{"compound": "amorphous Si₂N₂O substrate exposing 1.7 NH₂, 3.4 OH and 3.4 NH sites per square nanometer", "system": "reaction N-H* + B2H6 → N-B2H5* + H2, cell footprint 1.18 nm²", "method": "rev-vdW-DF2//r2SCAN+rVV10", "remark": "r2SCAN+rVV10 missed its lab check on barriers; a lower path may exist; its edge-sharing tetrahedra may be unusually reactive; one patch of a glass that a learned potential made; other bonds change too; the slab has a lower form", "activation barrier (from the adsorbed state) [eV]": 1.27, "transition-state energy (relative to the separated reactants) [eV]": 0.92, "largest barrier from a minimum on the path itself [eV]": 1.37}